DFT results

Compound & Space group & Theory & Computed band gap [eV] \\
\hline
lithium orthotellurate & R-3 & r2SCAN+rVV10 & 3.86 \\
Li$_{2}$Mg$_{4}$S$_{5}$ & P-3m1 & r2SCAN meta-GGA & 3.77 \\
Rb$_{2}$CeBr$_{6}$ & Fm-3m & HSE06 hybrid DFT & 2.58 \\
SrLaBr$_{5}$ & P2$_{1}$/c & DD-r2SCANH with spin-orbit coupling & 5.80 \\